First-principles data

Formula; Symmetry; Case; Method; Remark; Result
InGaZnO₄; P2/m, no. 10; pair made of a vacancy on the Zn sublattice and Sn on the Ga site, Ga and Zn ordered in rows, charge 0, spin 1/2, about C1 symmetry, nucleus: O with 1 Zn at 2.01 Å and 3 In at 2.14 to 2.18 Å, 2.72 Å from the atom with the most spin; DD-PBE0 on HSE06 geometries; "this charge is never the stable one; the sign means little, as η is near 1"; e²qQ/h for ¹⁷O 1.13 MHz
baddeleyite-type HfO₂; -; pair made of a H interstitial and La on the Hf site, charge +1, spin 1/2, about C1 symmetry, nucleus: O with 2 Hf at 2.05 to 2.10 Å, 1 O at 2.09 Å and 1 La at 2.34 Å, with the most spin; r2SCAN on HSE06 geometries; -; "e²qQ/h for ¹⁷O -7.26 MHz; site spin magnetisation (Voronoi-cell integration) 0.456 electrons"
α-quartz SiO2; P3221; Cr on Si's site, charge -1, spin 3/2, about C2 symmetry, nucleus: O with 2 Si at 1.61 to 1.63 Å, 4.4 Å from the atom with the most spin, mean of 2 alike; r2SCAN on HSE06 geometries; -; "e²qQ/h for ¹⁷O -4.76 MHz; site spin magnetisation (Voronoi-cell integration) 0.002 electrons"
corundum (Al₂O₃); -; Si on the Al site, charge 0, spin 1/2, about C3 symmetry, nucleus: O with 3 Al at 1.80 to 1.92 Å, 2.32 Å from the atom with the most spin, mean of 3 alike; r2SCAN on HSE06 geometries; this charge is never the stable one; "e²qQ/h for ¹⁷O 2.25 MHz; site spin magnetisation (Voronoi-cell integration) 0.087 electrons"
monoclinic ZrO₂; -; N interstitial, charge 0, spin 1/2, about C1 symmetry, nucleus: O with 4 Zr at 2.17 to 2.29 Å, 2.77 Å from the atom with the most spin; r2SCAN on HSE06 geometries; this charge is never the stable one; "e²qQ/h for ¹⁷O -0.80 MHz; site spin magnetisation (Voronoi-cell integration) 0.032 electrons"
diamond cubic Si; Fd-3m; interstitial N next to interstitial O, charge 0, spin 1/2, about Cs symmetry, nucleus: O with 2 Si at 1.64 to 1.66 Å, part of the defect, 2.87 Å from the atom with the most spin; r2SCAN on HSE06 geometries; this charge is never the stable one; "e²qQ/h for ¹⁷O -4.72 MHz; site spin magnetisation (Voronoi-cell integration) 0.014 electrons"
HfSiO₄; I4₁/amd, no. 141; vacancy on the O sublattice, charge -1, spin 1/2, about Cs symmetry, nucleus: O with 1 Si at 1.69 Å and 2 Hf at 2.09 to 2.23 Å, 3.94 Å from the atom with the most spin, mean of 2 alike; PBEsol on HSE06 geometries; "this charge is never the stable one; the sign means little, as η is near 1"; e²qQ/h for ¹⁷O 2.54 MHz
monoclinic Ga₂O₃; -; Co on the Ga site, charge +1, spin 1/2, on the Ga site with 6 O at a mean 2.00 Å, about Cs symmetry, nucleus: O with 3 Ga at 1.91 to 2.10 Å and 1 Co at 1.95 Å, 1.95 Å from the atom with the most spin, mean of 2 alike; r2SCAN on HSE06 geometries; -; "e²qQ/h for ¹⁷O -3.88 MHz; site spin magnetisation (Voronoi-cell integration) -0.015 electrons"
HfZrO4; Pc; Al on Hf's site, polar orthorhombic phase, Hf and Zr in alternate (001) planes, charge 0, spin 1/2, about C1 symmetry, nucleus: O with 2 Hf at 2.01 to 2.23 Å and 1 Zr at 2.17 Å, 2.67 Å from the atom with the most spin; r2SCAN on HSE06 geometries; a lower, rearranged state exists; "e²qQ/h for ¹⁷O 1.64 MHz; site spin magnetisation (Voronoi-cell integration) 0.071 electrons"